DFT results

Within r2SCAN+rVV10 shifted to the HSE06 gap, Ba$_8$Bi$_5$F [I$\bar{4}$, No. 82] is found to have a calculated absorption threshold measured from the band-gap energy of 0.26 eV, a direct absorption edge (α = 10 μm⁻¹) of 1.78 eV, a coefficient of direct absorption for 589 nm light of 36 per μm and an ideal solar cell efficiency for a 0.5 μm thick absorber with direct absorption only of 24.0 %.

Sn$_4$SI$_6$ [C2/m, No. 12] was studied in r2SCAN+rVV10 shifted to the HSE06 gap, where its calculated absorption threshold measured from the band-gap energy equals 0.68 eV, its direct absorption edge (α = 10 μm⁻¹) equals 2.74 eV, its coefficient of direct absorption for 589 nm light equals 0.085 per μm and its ideal solar cell efficiency for a 0.5 μm thick absorber with direct absorption only equals 11.0 %.

TiTeSe$_4$ [C2/m, No. 12] was studied in r2SCAN+rVV10 shifted to the HSE06 gap, where its calculated absorption threshold measured from the band-gap energy equals 0.34 eV, its direct absorption edge (α = 10 μm⁻¹) equals 1.04 eV and its ideal solar cell efficiency for a 0.5 μm thick absorber with direct absorption only equals 7.8 %.

Within r2SCAN shifted to the HSE06 gap, KGeVS3 [P21/m] is found to have a calculated absorption threshold measured from the band-gap energy of 0.03 eV, a direct absorption edge (α = 10 μm⁻¹) of 1.05 eV, a coefficient of direct absorption for 589 nm light of 20 per μm and an ideal solar cell efficiency for a 0.5 μm thick absorber with direct absorption only of 28.6 %.